First-principles data

* Ba3Sr4(BO3)3F5 [P6_3mc, no. 186]: HSE optical permittivity ε_opt 2.76, refractive index (RI) 1.66, birefringence magnitude 0.029, normal-incidence reflectance below the band gap 0.062, clamped-ion polarisability 31.0 Å³ per formula unit
* BaB5O7F3 [Cmc21]: r²SCAN optical permittivity ε_opt 2.32, ionic dielectric constant 2.50, refractive index (RI) 1.52, birefringence magnitude 0.110, normal-incidence reflectance below the band gap 0.043, clamped-ion polarisability 13.9 Å³ per formula unit
* norrishite (KLiMn2Si4O12): HSE optical permittivity ε_opt 2.83, refractive index (RI) 1.68, birefringence magnitude 0.151, normal-incidence reflectance below the band gap 0.065, clamped-ion polarisability 21.4 Å³ per formula unit [measured: refractive index = 1.785 (norrishite 1M, single crystal, at 589 nm, greatest principal value)]
* lithium scandate (LiScO2) [I4_1/amd, no. 141]: r²SCAN optical permittivity ε_opt 3.94, ionic dielectric constant 19.1, refractive index (RI) 1.98, birefringence magnitude 0.011, normal-incidence reflectance below the band gap 0.109, clamped-ion polarisability 4.79 Å³ per formula unit